compound	symmetry	system	method	strain energy per atom [meV/atom]	mean in-plane stress σ∥ (positive = tensile) [GPa]
Ga3Al3TeSe2S3	P31m	+1% biaxial strain in the (0001) plane	r2SCAN+D3(BJ)	1.855	1.209